Calculated properties

Ba5CaTe6 in C2/m, No. 12 by r2SCAN+rVV10 shifted to the HSE06 gap -> refractive index at long wavelengths 2.35, electronic permittivity 5.52, refractive index at 589 nm 2.56, birefringence at long wavelengths 0.002, birefringence at 589 nm 0.003, onset of direct absorption at 1 per μm 2.71 eV
RbCoFeF6 in P-1 by r2SCAN+U shifted to the HSE06 gap -> refractive index at long wavelengths 1.51, electronic permittivity 2.27, refractive index at 589 nm 1.53, birefringence at long wavelengths 0.021, birefringence at 589 nm 0.030, onset of direct absorption at 1 per μm 2.73 eV
AgGaO(SO4) in C2/c, No. 15 by r2SCAN shifted to the HSE06 gap -> refractive index at long wavelengths 1.79, electronic permittivity 3.20, refractive index at 589 nm 1.81, birefringence at long wavelengths 0.043, birefringence at 589 nm 0.045, Abbe number 57
CaB2O4 in P63 by r2SCAN shifted to the HSE06 gap -> refractive index at long wavelengths 1.70, electronic permittivity 2.90, refractive index at 589 nm 1.72, birefringence at long wavelengths 0.012, birefringence at 589 nm 0.013, Abbe number 88